Compound  Symmetry  Theory  Result
Ba2YPuO6  C2/m, no. 12  r2SCAN meta-GGA  a-axis hole effective mass 3.4 m0; mh* (∥ b) 4.0 m0
LiTaS3  C2/m, no. 12  r2SCAN meta-GGA  mh* (∥ b) 0.69 m0; valence-band hole effective mass at an angle of 9° to a 0.75 m0; effective mass of holes at 9° to the ab-plane normal 0.94 m0
Tl2HgSnI4  C2/m, no. 12  r²SCAN+rVV10  effective mass of holes at 13° to the c-axis 0.45 m0; mh* (∥ b) 0.59 m0; hole effective mass at 13° from the normal to the bc plane 0.72 m0
InGeO3  P-31m  r2SCAN meta-GGA  mh (∥ ab) 1.8 m0; mh* (∥ c) 0.46 m0
lead hafnium oxide (PbHfO3)  Pbam, no. 55  r2SCAN meta-GGA  mh* (∥ c) 0.64 m0; mh* (∥ b) 0.86 m0; a-axis hole effective mass 1.2 m0
K2CuBr5  I4mm, no. 107  r²SCAN+rVV10  mh (∥ ab) 1.2 m0; mh* (∥ c) 2.0 m0
Na2LiVF6  P21/c  r²SCAN+U  mh* (∥ b) 20 m0; m*h (22° off [101]) 23 m0
Mn3SnO8  P2  r²SCAN+U  a-axis hole effective mass 1.8 m0; mh* (∥ c) 8.1 m0; mh* (∥ b) 10 m0